vacancy-ordered double perovskite cesium hafnium chloride (111), 17.8 Å slab by DFT (PBEsol) -> average nearest-neighbour interatomic distance 2.704 angstrom, z_max − z_min of the slab's atomic positions 14.84 angstrom, minimum interatomic distance 2.436 angstrom
Zr4CN (010) (space group Cmmm), 7.7 Å slab by DFT (PBEsol) -> average nearest-neighbour interatomic distance 2.235 angstrom, z_max − z_min of the slab's atomic positions 6.715 angstrom, minimum interatomic distance 2.193 angstrom
orthorhombic PtSi (space group Pnma), (010) surface, 3.6 Å film by r2SCAN meta-GGA -> average nearest-neighbour interatomic distance 2.428 angstrom, z_max − z_min of the slab's atomic positions 2.615 angstrom, minimum interatomic distance 2.428 angstrom
Ru2NiAl3 (space group Cmmm), (010) surface, 18.5 Å film by DFT (PBEsol) -> average nearest-neighbour interatomic distance 2.516 angstrom, z_max − z_min of the slab's atomic positions 16.50 angstrom, minimum interatomic distance 2.468 angstrom
WMoS2Se2 (space group Cm), sheet, 1 layer by PBE+D3(BJ) -> average nearest-neighbour interatomic distance 2.445 angstrom, out-of-plane distance between the outermost atoms 3.542 angstrom, unit-cell edge length a 3.217 angstrom, unit-cell edge length b 11.13 angstrom
tungsten molybdenum nitride WMoN2 (space group Imm2), (100) surface, 4.3 Å slab by DFT (PBE) -> average nearest-neighbour interatomic distance 2.093 angstrom, z_max − z_min of the slab's atomic positions 2.718 angstrom, minimum interatomic distance 2.055 angstrom
LaFe2AsN (space group Cmcm), (100) surface, 3.8 Å film by DFT (PBEsol) (remark: doubtful) -> average nearest-neighbour interatomic distance 2.004 angstrom, z_max − z_min of the slab's atomic positions 2.456 angstrom, minimum interatomic distance 1.709 angstrom
hafnium zirconium silicide HfZrSi4 (space group Amm2), (010) surface, 5.5 Å slab by DFT (PBE) -> average nearest-neighbour interatomic distance 2.536 angstrom, z_max − z_min of the slab's atomic positions 3.937 angstrom, minimum interatomic distance 2.333 angstrom
altaite (lead telluride), (110) surface, 9.1 Å slab by DFT (PBEsol) -> average nearest-neighbour interatomic distance 3.032 angstrom, z_max − z_min of the slab's atomic positions 7.079 angstrom, minimum interatomic distance 3.026 angstrom
In2S3 (space group R-3m), sheet, 1 layer by r²SCAN+D3(BJ) -> average nearest-neighbour interatomic distance 2.573 angstrom, out-of-plane distance between the outermost atoms 6.013 angstrom, unit-cell edge length a 3.796 angstrom
MoP (space group P-6m2), (11-20) surface, 11.2 Å film by DFT (PBEsol) -> average nearest-neighbour interatomic distance 2.406 angstrom, z_max − z_min of the slab's atomic positions 9.883 angstrom, minimum interatomic distance 2.356 angstrom
InBi (indium bismuthide) (space group P4/nmm), (100) surface, 9.9 Å slab by DFT (PBE) -> average nearest-neighbour interatomic distance 3.140 angstrom, z_max − z_min of the slab's atomic positions 7.314 angstrom, minimum interatomic distance 3.124 angstrom
B2AsSb (11-20) (space group R3m), 5.3 Å slab by DFT-LDA -> average nearest-neighbour interatomic distance 2.067 angstrom, z_max − z_min of the slab's atomic positions 4.108 angstrom, minimum interatomic distance 1.997 angstrom
ruthenium zinc germanide Ru2ZnGe (space group P4/mmm), (110) surface, 8.4 Å slab by r2SCAN meta-GGA -> average nearest-neighbour interatomic distance 2.545 angstrom, z_max − z_min of the slab's atomic positions 6.552 angstrom, minimum interatomic distance 2.497 angstrom
MnNi3 intermetallic, (111)-cut slab, thickness ~8 Å, Pd replacing the outermost Ni atoms by DFT (PBEsol) -> average nearest-neighbour interatomic distance 2.468 angstrom, out-of-plane distance between the outermost atoms 6.495 angstrom, dNN between a substituted site and the rest of the film 2.488 angstrom
scandium aluminum phosphide ScAl2P3 (space group P-6m2), (11-20) surface, 5.4 Å slab by DFT (PBE) -> average nearest-neighbour interatomic distance 2.439 angstrom, z_max − z_min of the slab's atomic positions 4.215 angstrom, minimum interatomic distance 2.380 angstrom
tungsten niobium silicide WNbSi4 (space group I4_1/amd), (001) surface, 8.0 Å slab by DFT (PBEsol) -> average nearest-neighbour interatomic distance 2.531 angstrom, z_max − z_min of the slab's atomic positions 6.362 angstrom, minimum interatomic distance 2.518 angstrom
TiNbRu2 intermetallic (space group P4/mmm), (110) surface, 6.5 Å slab by DFT (PBEsol) -> average nearest-neighbour interatomic distance 2.622 angstrom, z_max − z_min of the slab's atomic positions 4.516 angstrom, minimum interatomic distance 2.564 angstrom
TaTi (space group Pm-3m), (110) surface, 9.3 Å film by DFT (PBE) -> average nearest-neighbour interatomic distance 2.724 angstrom, z_max − z_min of the slab's atomic positions 7.035 angstrom, minimum interatomic distance 2.719 angstrom
sodium silver chloride Na3Ag2Cl5 (space group R-3m), (11-20) surface, 6.1 Å slab by DFT (PBE) -> average nearest-neighbour interatomic distance 2.625 angstrom, z_max − z_min of the slab's atomic positions 4.079 angstrom, minimum interatomic distance 2.495 angstrom
CuSn4 intermetallic, (110)-cut slab, thickness ~8 Å, Al replacing the outermost Sn atoms by DFT (PBEsol) -> average nearest-neighbour interatomic distance 2.621 angstrom, out-of-plane distance between the outermost atoms 7.102 angstrom, dNN between a substituted site and the rest of the film 2.499 angstrom
zirconium tin sulfide ZrSn2S6 (space group C2/m), two-dimensional (2D) nanosheet, 2-layer-thick film by PBE+D3(BJ) -> average nearest-neighbour interatomic distance 2.564 angstrom, out-of-plane distance between the outermost atoms 8.815 angstrom, mean spacing of neighbouring layers 5.830 angstrom
Fe3Co2Pt intermetallic (space group P2/m), (100) surface, 6.3 Å slab by DFT (PBE) -> average nearest-neighbour interatomic distance 2.438 angstrom, z_max − z_min of the slab's atomic positions 4.206 angstrom, minimum interatomic distance 2.346 angstrom
wurtzite cadmium sulfide (11-20) (space group P6_3mc), 4.2 Å slab by DFT (PBE) -> average nearest-neighbour interatomic distance 2.481 angstrom, z_max − z_min of the slab's atomic positions 2.414 angstrom, minimum interatomic distance 2.481 angstrom
hafnium titanium germanide HfTiGe2 (space group Amm2), (010) surface, 3.8 Å slab by DFT (PBEsol) -> average nearest-neighbour interatomic distance 2.664 angstrom, z_max − z_min of the slab's atomic positions 2.241 angstrom, minimum interatomic distance 2.624 angstrom
RuIr (space group P4/mmm), (110) surface, 5.7 Å film by DFT (PBE) -> average nearest-neighbour interatomic distance 2.649 angstrom, z_max − z_min of the slab's atomic positions 3.686 angstrom, minimum interatomic distance 2.643 angstrom
orthorhombic calcium zirconate (100), 5.8 Å slab by DFT (PBE) -> average nearest-neighbour interatomic distance 2.051 angstrom, z_max − z_min of the slab's atomic positions 4.755 angstrom, minimum interatomic distance 1.953 angstrom
wurtzite aluminum antimonide (11-20) (space group P6_3mc), 10.9 Å slab by r2SCAN meta-GGA -> average nearest-neighbour interatomic distance 2.654 angstrom, z_max − z_min of the slab's atomic positions 9.160 angstrom, minimum interatomic distance 2.622 angstrom
tungsten molybdenum telluride WMoTe4 (space group Pmn2_1), two-dimensional (2D) nanosheet, 4-layer-thick film by PBE+D3(BJ) -> average nearest-neighbour interatomic distance 2.741 angstrom, out-of-plane distance between the outermost atoms 24.52 angstrom, mean spacing of neighbouring layers 6.790 angstrom
WMoS2Te2 (space group Cm), sheet, 1 layer by r²SCAN+D3(BJ) -> average nearest-neighbour interatomic distance 2.504 angstrom, out-of-plane distance between the outermost atoms 3.684 angstrom, unit-cell edge length a 3.364 angstrom, unit-cell edge length b 5.767 angstrom
2H-lanthanum dibromide (space group P6_3/mmc), two-dimensional (2D) nanosheet, 4-layer-thick film by PBE+D3(BJ) -> average nearest-neighbour interatomic distance 3.037 angstrom, out-of-plane distance between the outermost atoms 24.52 angstrom, mean spacing of neighbouring layers 6.890 angstrom
IrCoAl2 intermetallic (space group P4/mmm), (110) surface, 6.2 Å slab by DFT (PBEsol) -> average nearest-neighbour interatomic distance 2.470 angstrom, z_max − z_min of the slab's atomic positions 4.285 angstrom, minimum interatomic distance 2.389 angstrom